r2SCAN predicts that ordered Cu$_{2}$Te$_{2.5}$S$_{0.5}$ in #59 has a r2SCAN electron-phonon resistivity at 300 K in the lowest-resistivity direction of 72.66 micro-ohm cm.

r2SCAN predicts that C40 NbSi$_{2}$ has a r2SCAN electron-phonon resistivity at 300 K in the lowest-resistivity direction of 21.36 micro-ohm cm, a resistivity anisotropy ρ$_{max}$/ρ$_{min}$ (r2SCAN) of 1.86, a phonon-limited resistivity at 77 K from the Ziman formula (r2SCAN) of 2.49 micro-ohm cm, a r2SCAN relative temperature coefficient of the electron-phonon resistivity, d(ln ρ)/dT, at 300 K of 0.411 % per K, a Drude relaxation time at 300 K (r2SCAN) of 13.2 fs and a ħω_p (r²SCAN) of 3.47 eV. In experiments on it, the plasma energy is 2.3 eV (optical).

r2SCAN predicts that Hf$_{2}$ZrC$_{2}$ in #12 has a r2SCAN electron-phonon resistivity at 300 K in the lowest-resistivity direction of 17.30 micro-ohm cm, a resistivity anisotropy ρ$_{max}$/ρ$_{min}$ (r2SCAN) of 1.81, a phonon-limited resistivity at 77 K from the Ziman formula (r2SCAN) of 2.10 micro-ohm cm, a r2SCAN relative temperature coefficient of the electron-phonon resistivity, d(ln ρ)/dT, at 300 K of 0.448 % per K, a Drude relaxation time at 300 K (r2SCAN) of 17.8 fs and a ħω_p (r²SCAN) of 3.65 eV.

r2SCAN predicts that Hf$_{4}$ZnN$_{2}$ in #63 has a r2SCAN electron-phonon resistivity at 300 K in the lowest-resistivity direction of 18.12 micro-ohm cm, a resistivity anisotropy ρ$_{max}$/ρ$_{min}$ (r2SCAN) of 2.15, a phonon-limited resistivity at 77 K from the Ziman formula (r2SCAN) of 3.97 micro-ohm cm, a r2SCAN relative temperature coefficient of the electron-phonon resistivity, d(ln ρ)/dT, at 300 K of 0.389 % per K, a Drude relaxation time at 300 K (r2SCAN) of 13.8 fs and a ħω_p (r²SCAN) of 3.61 eV.

r2SCAN predicts that HgPb$_{4}$ in #166 has a r2SCAN electron-phonon resistivity at 300 K in the lowest-resistivity direction of 38.59 micro-ohm cm.

r2SCAN gives Au$_{3}$Tl$_{2}$Te$_{2}$ in #199 a r2SCAN electron-phonon resistivity at 300 K in the lowest-resistivity direction of 66.44 micro-ohm cm, a resistivity anisotropy ρ$_{max}$/ρ$_{min}$ (r2SCAN) of 1.00, a phonon-limited resistivity at 77 K from the Ziman formula (r2SCAN) of 16.09 micro-ohm cm, a r2SCAN relative temperature coefficient of the electron-phonon resistivity, d(ln ρ)/dT, at 300 K of 0.336 % per K, a Drude relaxation time at 300 K (r2SCAN) of 7.5 fs and a ħω_p (r²SCAN) of 3.13 eV.

r2SCAN gives Zr8C3N4 in C2/m a r2SCAN electron-phonon resistivity at 300 K in the lowest-resistivity direction of 20.39 micro-ohm cm.

r2SCAN predicts that Li$_{3}$Ga$_{2}$ in #166 has a r2SCAN electron-phonon resistivity at 300 K in the lowest-resistivity direction of 11.17 micro-ohm cm.